Simulation summary

Task: estimate the RPBE result for oxygen vacancy near the interface of silicon (001) with HfO2 (0.3 Å into the amorphous HfO2 from interface 1, the upper (001) face of Si against HfO2, total charge 0, reaction: among the atoms of the O vacancy + H2, a step that breaks Si-H, Si-H and O-Hf and forms Si-H and Si-H) (remark: one path at one site in one model; a more direct path may be much lower; not checked against measurements).
Answer: relative energy of the transition state (zero: separated neutral site and H2 gas molecule) 1.40 eV

Task: estimate the r2SCAN meta-GGA result for an O vacancy near the interface of monoclinic HfO2(001) on amorphous SiO2 (0.6 Å into the amorphous SiO2 from interface 1, total charge 0, reaction: the O vacancy + H2 → 2 H on its cations) (remark: one path at one site in one model; a lower spin state wasn't relaxed; not checked against measurements).
Answer: relative energy of the transition state (zero: separated neutral site and H2 gas molecule) 2.02 eV

Task: estimate the r2SCAN meta-GGA result for oxygen vacancy (V_O) close to the interface between amorphous HfO2 and amorphous InGaZnO4 (0.5 Å into the amorphous InGaZnO4 from interface 2, total charge 0, reaction: the O vacancy + H2 → 2 H on its cations) (remark: one path at one site in one model; the H2 is bound to the site; not checked against measurements).
Answer: relative energy of the transition state (zero: separated neutral site and H2 gas molecule) 1.19 eV and final-state energy relative to the isolated neutral site and gas-phase H2 0.56 eV

Q: What does HISS give for oxygen vacancy (V_O) close to the interface between amorphous ZrO2 and amorphous Al2O3 (0.1 Å into the amorphous Al2O3 from interface 1, total charge 0, reaction: the O vacancy + H2 → 2 H on its cations) (remark: one path at one site in one model; the H2 is bound to the site; a doubtful saddle; no saddle lies above both ends; not checked against measurements)?
A: The relative energy of the transition state (zero: separated neutral site and H2 gas molecule) is 0.74 eV.

Task: estimate the r2SCAN meta-GGA result for oxygen vacancy (V_O) close to the interface between amorphous HfO2 and amorphous In2O3 (0.3 Å into the amorphous In2O3 from interface 2, total charge 0, reaction: the O vacancy + H2 → 2 H on its cations) (remark: one path at one site in one model; an end point may not be fully relaxed; not checked against measurements).
Answer: relative energy of the transition state (zero: separated neutral site and H2 gas molecule) 0.98 eV and final-state energy relative to the isolated neutral site and gas-phase H2 0.20 eV

Q: What does HSE06 hybrid DFT give for normal Al-O bond near the interface of a-Al2O3 on a-InGaZn4O7 (1.3 Å into the amorphous Al2O3 from interface 2, total charge 0, reaction: Al-O + H2 → Al-H + H-O) (remark: one path at one site in one model; more than one step, with one saddle converged; not checked against measurements)?
A: The relative energy of the transition state (zero: separated neutral site and H2 gas molecule) is 2.88 eV.